Computed values

With PET-MAD-S 1.6 (machine-learned potential), we obtain for Ti8In(001) (space group I4/mmm) (5.9 Å film) an E_surf of 1.93 J/m2.
With GGA-PBEsol, we obtain for a neutral Ga interstitial in Y2PdGa7 (space group P4mm) (30-atom cell) a largest displacement magnitude among host-lattice atoms of 1.251 Å.
With r²SCAN, we obtain for Si substituting for Ge in Pt2PdGe (space group Fmmm) (1 in 8) a density of electronic states g(E) within roughly 0.4 eV on either side of the Fermi level of 0.330 states/eV per atom.
Calculations on VWAsP(010) (space group Pmn2_1) (17.1 Å film) with GGA-PBEsol yield an E_vac − EF of 4.82 eV.
Calculations on the (11-20) surface of BaVRuO6 (space group P312) (5.1 Å film) with PBEsol+DMFT (remark: not the ground state; doubtful: differences from other cells or methods may come from unequal k-meshes, smearings or other settings) yield a calculated band gap Eg of 0.72 eV.
Calculations on SrRhO4 (space group C2/c) with EV93 yield a magnetization M of 0.45 μB/atom.
With GGA-PBEsol, we obtain for Pt5Cu(100) (space group C2/m) (11.6 Å film) an E_vac − EF of 5.83 eV.
Calculations on Pd8InSn2(001) (space group Immm) (18.2 Å film) with GGA-PBEsol yield a calculated band gap Eg of 0.00 eV.
With RS-DDH, we obtain for CaHfGeO5 (space group C2/c) a calculated widest gap in the density of states around EF of 6.645 eV and a calculated HOMO-LUMO energy gap ΔEHL of 6.645 eV.
Calculations on TaCu (space group P4/nmm) with HSE06 (remark: doubtful: it includes the strain energy of another functional's geometry) yield a ΔEf of 0.09 eV/atom.
Calculations on Cu substituting for Fe in Fe3CoSi4 (space group R3) (1 in 12) with HSE06 yield a density of electronic states g(E) within roughly 0.4 eV on either side of the Fermi level of 0.175 states/eV per atom, a spin polarization near EF of 34.73 %, a total spin magnetic moment of the cell of 14.67 μB and a maximum spin magnetic moment on a single atom of 1.848 μB.
Calculations on NaLiMnI3Br (space group P1) with r2SCAN+rVV10 yield a cell volume per atom of 36.5 Å³/atom.